Calculated properties

compound & space group & case & method & remark & result \\
\hline
Sr$_2$Ca$_3$O$_5$ & C2/m, no. 12 & - & r²SCAN & - & volumetric mass density 4.12 g/cm^3; energy above the lowest-energy combination of other phases 30 meV atom⁻¹; energy of cohesion 5.50 eV/atom \\
MnV$_4$O$_5$ & C2/m, no. 12 & transition: Néel & HSE06 fit to orders, Monte Carlo & from a model that lacks a coupling along its rows & Néel temperature from HSE06 energy mapping 487 K \\
B3 beryllium monosulfide & - & - & diffusion Monte Carlo on cohesion (with LDA's fixed nodes, against r2SCAN+rVV10) & - & DMC correction to E$_{coh}$ -0.32 eV/atom \\
Au2RuO6 & P-1 & - & r2SCAN+U & - & volume per atom 16.3 Å3/atom \\
MgFe2Ir4Al & P4/mmm & - & r²SCAN & - & highest magnetic moment on any atom 3.49 Bohr magnetons; volume magnetization μ$_{0M}$ 0.96 T; magnitude of the spin polarisation P at the Fermi energy 80 %; ferromagnetic stabilization energy relative to the lowest competing magnetic order 164.2 meV per magnetic atom \\
CrTh$_2$N$_4$ & I4/mmm, no. 139 & - & r²SCAN & the magnetic order is undecided & magnetic moment 0.00 μ_B/atom \\
Ta6ReAu & Pm-3 & (321) surface & r²SCAN & - & work function φ 4.01 eV \\
ferric telluride & C2/m, no. 12 & - & r2SCAN+rVV10 & - & volume per atom 23.1 Å3/atom \\
Cr2Sn2S5 & P2/c & - & r2SCAN+rVV10 & - & volume per atom 20.8 Å3/atom \\
ScCr$_2$As$_2$ & I4/mmm, no. 139 & - & r2SCAN+rVV10 & - & highest magnetic moment on any atom 2.93 Bohr magnetons; volume magnetization μ$_{0M}$ 0.00 T; magnitude of the spin polarisation P at the Fermi energy 0.00 %; ferromagnetic stabilization energy relative to the lowest competing magnetic order -192 meV per magnetic atom \\
Mn3B2 & Cmmm & (041) surface & r²SCAN & - & surface energy γ 2.26 J m⁻² \\
Ni$_2$PtF$_6$ & P4$_2$/mnm, no. 136 & - & r2SCAN+U & - & heat of formation -1.81 eV/atom \\